First-principles data

crystal; space group; case; functional; remark; result
α-cristobalite SiO2(101) slab bearing 4.9 single silanols (≡Si-OH) per square nanometer of surface; -; "band of the antisymmetric N-C stretch of CH3 bonded to N (the higher in wavenumber of 2 such; one mode per cell) at the reacting site after the step O-H* + SiMe2(NMe2)2 → O-SiMe(NMe2)2* + CH4, 1.6 nm² cell"; rev-vdW-DF2; "not checked against measurements; the product may have lower forms"; surface-normal component of the infrared intensity per cell 15 km/mol
monoclinic hafnium oxide; P21/c; Si dopant on a Hf site neighboring an Y dopant on a Hf site, charge 0, spin 1/2, about C1 symmetry, nucleus: Y with 7 O at 2.14 to 2.77 Å, part of the defect, 4.58 Å from the atom with the most spin; r2SCAN on HSE06 geometries; a lower, rearranged state exists; Voronoi spin population of the atom 0.004 electrons
added rhodium atom in amorphous SiOₓ at x = 1.75; -; charge +3, Fermi level at mid-gap, mean over cells' lowest sites; DD-PBE0 on r2SCAN geometries; "not checked against measurements; the glass is a bond-switching model; charge or spin leaves the guest in some cells; an electronic state is unsure"; incorporation energy relative to an isolated Rh atom 4.57 eV
hydroxylated β-Ga2O3(010) with 5.8 terminal and 5.8 bridging OH/nm²; -; reaction O-H* + GaMe2(OiPr) → O-GaMe(OiPr)* + CH4 (first ligand exchange), 1.37 nm² cell; rev-vdW-DF2//r2SCAN+rVV10; not checked against measurements; "adsorption energy before reaction (negative if bound) -1.61 eV; energy change from the separated reactants to the separated products, at the energetically preferred site found -2.38 eV"
the gas-phase dissociative electron attachment e⁻ + SiCl3(iPr-amd) → SiCl3 + iPr-amd⁻; -; iPr-amd: N,N'-diisopropylacetamidinato; B2GP-PLYP-D3(BJ)//ωB97X-D3(BJ); not checked against measurements; thermochemical threshold E_th(0 K) 2.40 eV
wurtzite aluminum nitride; -; O dopant on a N site neighboring a Sc dopant on an Al site, charge 0, spin 1/2, about C1 symmetry, nucleus: Al with 4 N at 1.87 to 1.90 Å, 5.31 Å from the atom with the most spin; DD-PBE0 on HSE06 geometries; -; "e²qQ/h of ²⁷Al 2.14 MHz; Voronoi spin population of the atom 0.010 electrons"
GaSb (F-43m) with 6.25% of the Sb atoms replaced by C (1.1×10²¹ cm⁻³); -; periodic array of neutral dopants, at the undoped r2SCAN+rVV10 lattice, no spin-orbit coupling; TASK on r2SCAN geometries; not checked against measurements; distance of E_F below the VB edge (undoped host, equal number of holes, jellium countercharge) 0.413 eV
wurtzite GaN; P63mc; P on N's site next to interstitial F, net spin 1 μB at charge 0 and 0 μB at charge -1; HISS; "one charge is never the lowest (negative U); this method missed its lab check"; "acceptor ionization energy (0/-) 1.48 eV; charge-state transition level (0/-) under the CBM 2.58 eV"
zincblende gallium antimonide; -; Si dopant on a Sb site neighboring a vacancy on the Sb sublattice, in its lowest form at each charge; r2SCAN; not checked against measurements; "lowest eigenvalue of the elastic dipole tensor in charge state 0 (positive for lattice expansion) -17.2 eV; intermediate principal elastic dipole component, charge 0 (sign convention: positive = expansive) -6.8 eV; highest principal component of the elastic dipole tensor, P_max (charge state 0, positive for expansion of the host) -5.3 eV"
hexagonal La2O3; P-3m1; N on O's site next to Si on La's site, charge -1, spin 1/2, on the O site with 4 La at a mean 2.39 Å, about C1 symmetry, nucleus: La with 7 O at 2.40 to 2.91 Å, 3.81 Å from the atom with the most spin; DD-PBE0 on HSE06 geometries; "this charge is never the stable one; the cell is far too small for this state"; Voronoi spin population of the atom 0.123 electrons
isolated Fe adatom at the B-type step (triangular microfacet) on Au(111); -; -; transition-state theory on RPBE with r2SCAN+rVV10's prefactor; the same calculation in r2SCAN+rVV10 missed its lab check on barriers; "k_edge per path for hopping along the step foot (T = 25 °C) 8.8e+06 s⁻¹; k_edge per path for hopping along the step foot (T = 100 °C) 1.2e+08 s⁻¹; k_edge per path for hopping along the step foot (T = 250 °C) 2.2e+09 s⁻¹; k_edge per path for hopping along the step foot (T = 400 °C) 1.1e+10 s⁻¹"
EtSH adsorbed on diamond(111), with one H on each top C atom; -; coverage 1.14 per nm², intact; r2SCAN+rVV10; -; min. nonbonded d(H···H), adsorbate-surface 2.32 Å
silver; Fm-3m; He in an interstitial site at the intrinsic (111) stacking fault; r2SCAN (VASP); -; "Bader charge of He at the lowest-energy site in the fault -0.1 e; d_min(He–Ag) at the minimum-energy site in the fault 2.275 Å; QTAIM charge of He at a site remote from the fault -0.1 e; smallest helium–silver separation well away from the fault 2.273 Å; relaxation volume far from the fault 14.0 Å3"